Simulation summary

According to HSE06 on r2SCAN geometries, a Ga atom (neighbours O at 1.81, 1.83, 1.90 and 1.99 Å; nearest metal Zn at 2.73 Å; 4.68 Å from the defect) at an O vacancy (charge +1; the missing O was bonded to 2 Ga and 1 Zn; nearest metals Ga at 1.8 Å, Zn at 1.9 Å, Ga at 2.2 Å, Ga at 2.7 Å and Zn at 3.3 Å) in amorphous Ga-Zn oxide (Ga:Zn = 2:1) (remark: not checked against measurements; a learned potential made the glass; this method's Ga and In couplings were 30 to 70% too small in two measured radicals; the isotropic part lacks core polarization; this form is never the stable one in HSE06) has a ⁶⁹Ga isotropic hyperfine coupling constant of 50.0 MHz, a smallest-magnitude principal value of the ⁶⁹Ga hyperfine tensor of 47.9 MHz, an intermediate-magnitude ⁶⁹Ga A-tensor principal component of 48.1 MHz and a largest-magnitude principal value of the ⁶⁹Ga hyperfine tensor of 54.0 MHz.
According to HSE06 on r2SCAN geometries, the metal with the most spin at an O vacancy (charge +1) in amorphous In-Ga-Zn-O (In:Ga:Zn = 1:3:2) (remark: not checked against measurements; a learned potential made the glass; this method's Ga and In couplings were 30 to 70% too small in two measured radicals; the isotropic part lacks core polarization; such forms are almost never the stable ones; some sites may ionize in a larger cell) has a mean isotropic ⁶⁹Ga HFC over 26 sites where that is Ga of 1685 MHz, an isotropic ⁶⁹Ga hyperfine coupling, lowest of 26 sites where that is Ga of 679 MHz, a most positive signed A_iso of ⁶⁹Ga among 26 sites where that is Ga of 3077 MHz and a 1σ spread of ⁶⁹Ga A_iso over 26 sites where that metal is Ga of 729 MHz.
According to LAK on r2SCAN geometries, a Ga atom (neighbours O at 1.82, 1.82, 1.86 and 1.91 Å; nearest metal Ga at 2.99 Å; 4.97 Å from the defect) at an O vacancy holding one H (charge 0; as H on metal; the missing O was bonded to 1 Ga and 2 Zn; nearest metals Zn at 1.6 Å, Ga at 1.9 Å, Zn at 1.9 Å, Ga at 3.3 Å and Ga at 3.4 Å) in amorphous Ga-Zn-O with Ga:Zn = 1:1 (remark: not checked against measurements; a learned potential made the glass; the isotropic part lacks core polarization; this form is never the stable one in HSE06) has a ⁶⁹Ga isotropic hyperfine coupling constant of 103 MHz, a smallest-magnitude principal value of the ⁶⁹Ga hyperfine tensor of 97.0 MHz, an intermediate-magnitude ⁶⁹Ga A-tensor principal component of 98.0 MHz and a largest-magnitude principal value of the ⁶⁹Ga hyperfine tensor of 113 MHz.
At the HSE06 on r2SCAN geometries level, a Ga atom (neighbours O at 1.86, 1.90, 1.99 and 2.11 Å; nearest metal Ga at 2.92 Å; 1.92 Å from the defect) with the most spin in its sphere at an O vacancy with one H 3.1 Å away (charge 0; as H on metal; the missing O was bonded to 1 In and 2 Ga; the metals nearest to the vacant site are Ga at 1.9 Å, Ga at 2.2 Å, In at 2.2 Å, Ga at 2.6 Å and Ga at 3.5 Å) in amorphous In-Ga oxide (In:Ga = 1:1) (remark: not checked against measurements; a learned potential made the glass; it may ionize in a larger cell; this method's Ga and In couplings were 30 to 70% too small in two measured radicals; the isotropic part lacks core polarization; this form is never the stable one in HSE06) shows a ⁶⁹Ga isotropic hyperfine coupling constant of 1904 MHz, a smallest-magnitude principal value of the ⁶⁹Ga hyperfine tensor of 1846 MHz, an intermediate-magnitude ⁶⁹Ga A-tensor principal component of 1849 MHz and a largest-magnitude principal value of the ⁶⁹Ga hyperfine tensor of 2017 MHz.